Calculated properties

PET-OMat-S (machine-learned potential) gives cubic ordered LaSe$_{0.75}$S$_{0.25}$ (space group Pm$\bar{3}$m) an enthalpy of formation of -2.02 eV/atom. RPBE gives rhombohedral InBN$_2$ (space group R3m) (remark: doubtful: it includes the strain energy of another functional's geometry) an enthalpy of formation of 0.35 eV/atom. GGA-PBEsol gives trigonal Cd$_3$Se$_2$Te (space group P3m1) an enthalpy of formation of -0.48 eV/atom. rSCAN gives hexagonal TaWCo$_6$ (space group P$\bar{6}$m2) (remark: doubtful: it includes the strain energy of another functional's geometry) an enthalpy of formation of 0.01 eV/atom.